First-principles data

HfTi₂N₃ (010) [No. 71], d_slab = 4.4 Å by PBE => γ_surf 1.38 J m⁻²
NaCl-type tin selenide (110), d_slab = 4.2 Å by PBE (remark: doubtful: it includes the strain energy of another functional's geometry) => γ_surf 0.11 J m⁻²
Ti₃MoSi₂C₆ (100) [No. 5], d_slab = 14.5 Å by r2SCAN+D3(BJ)-ATM => work function Φ 3.84 eV
Ga2AlAs3 [P3m1], Fe substituting for Ga (site 1 of 2), 1 in 8 by PBE (remark: doubtful: the moment doesn't fit the electron count, so bands are partly filled on this k-mesh) => calculated HOMO-LUMO energy gap ΔEHL 0.000 eV
In6SbAs4P [Cm] by PBEsol => polycrystalline shear modulus in the Voigt-Reuss-Hill approximation 24.85 GPa, aggregate Young's modulus Y (VRH) 64.70 GPa, νH 0.302, Vickers hardness (empirical model) 3.753 GPa, longitudinal sound speed in the polycrystalline material 3.987 km s⁻¹, transverse elastic wave velocity in the polycrystal 2.125 km s⁻¹
ordered Ge₀.₂₅Si₀.₇₅ (100) [No. 12], H-capped slab of thickness 6.3 Å by PBE => calculated energy band gap 1.49 eV
NiRu (11-20) [No. 166], d_slab = 5.2 Å by PBE => calculated energy band gap 0.00 eV
ordered Sb₂Se₁.₅S₁.₅ [No. 10] by r2SCAN+rVV10 => average volume per atom 25.8 Å³ per atom